Computed values

- ordered ZnS0.5Se0.5 (#115): PBE+D3(BJ) computed bandgap 1.5 eV
- ZnCdGeSiO6 (R3): PBE+D3(BJ) mean atomic volume 10 Å^3/atom
- Ni3Pd2Co (#38), (010) surface, thickness t = 5.6 Å: WC (remark: doubtful: it includes the strain energy of another functional's geometry) surface energy per unit area 2.4 J/m2
- AlNb4Te8 (#216): RPBE (remark: doubtful) density of electronic states g(E) within roughly 0.4 eV on either side of the Fermi level 0.566 states/eV per atom
- NiMnTe2 (#166): SevenNet-l3i5 (machine-learned potential) mean atomic volume 20 Å^3/atom
- MoSSe (#187), As at the Se position (AsSe), 1 out of 8: r2SCAN+D3(BJ) substitution energy E_sub 1.7 eV
- Hf3Sb2S3 (P-62m), (10-10) surface, 18.8 Å film: MACE-MPA-0 (machine-learned potential) surface energy per unit area 1.2 J/m2
- B3P2N, sheet: PBEsol average nearest-neighbor distance ⟨dNN⟩ 1.592 Å, thickness between the outermost atoms 0.000 Å, lattice parameter a 5.154 Å, average distance d_avg from N to the 3 nearest atoms 1.456 Å, average distance d_avg from P to the 3 nearest atoms 1.863 Å
- Pt2GeCO2 (#7), (010) surface, thickness t = 10.8 Å: HSE06@PBE computed bandgap 0.9 eV
- θ-tantalum(III) nitride (#187), (11-20) surface, thickness t = 8.9 Å: PBE density of electronic states g(E) within roughly 0.2 eV on either side of the Fermi level 0.521 states/eV per atom
- AgKBr2 (#164), (10-10) surface, thickness t = 3.7 Å: PW91 E_vac − E_VBM 5.5 eV
- ZrCo2Si2 (#139), Hf at the Zr position (HfZr), 1 out of 5: BLYP density of electronic states g(E) within roughly 0.4 eV on either side of the Fermi level 0.557 states/eV per atom
- PtCeSi2 (#63), (001) surface, thickness t = 8.5 Å: PBE total magnetic moment per atom 0.0 μB per atom
- lanthanum yttriate (#156), Ca at the Y position (CaY), dopant: Ca, 16.7%: optB88-vdW (remark: doubtful) M_tot per cell 0.000 μ_B, largest local magnetic moment (spin contribution) 0.000 μ_B
- ordered CdSe0.1S0.1Te0.8 (#6): PW91 (remark: doubtful: it includes the strain energy of another functional's geometry) heat of formation -0.5 eV/atom
- ordered Mg0.8Cd0.2O (#166), neutral F in an interstitial position (F_i), 40 atoms per supercell: PBE maximum change in position of a host atom 1.841 Å
- NiCoGeSi (#26): LDA density of electronic states g(E) within roughly 0.2 eV on either side of the Fermi level 0.354 states/eV per atom
- SiC (P63/mmc): PBE (remark: doubtful) density of electronic states g(E) within roughly 0.4 eV on either side of the Fermi level 0.092 states/eV per atom
- P, Sb substituting for P in a sheet, under +0.8% of biaxial strain in its plane, 6.25% Sb: HSE06 computed largest spacing between adjacent energy levels near the Fermi level 1.562 eV, computed highest occupied to lowest unoccupied eigenvalue gap 1.562 eV
- β-elemental tin, (110) surface, thickness t = 10.5 Å: PBEsol electron work function 4.2 eV [experiment: Sn (β (white), I41/amd): work function 4.42 eV (photoelectric)]
- α-quartz silicon(IV) oxide, (0001) surface, thickness t = 9.1 Å: PBE0@PBE E_vac − E_VBM 10.1 eV [experiment: SiO2 (amorphous): ionisation energy 9.4 eV]
- Co3Ru2Si5 (#123): PBE density of electronic states g(E) within roughly 0.2 eV on either side of the Fermi level 0.499 states/eV per atom
- BiSnMn6 (#187): PBE density of electronic states g(E) within roughly 0.4 eV on either side of the Fermi level 0.944 states/eV per atom, degree of spin polarisation around EF 17.87 %, largest local magnetic moment (spin contribution) 1.772 μ_B
- ordered Sn0.75Ge0.25 (#156), (11-20) surface, slab thickness 6.8 Å, H-passivated: PET-OMat-S (machine-learned potential) surface energy γ relative to the bulk crystal and gas-phase H2 0.347 J/m2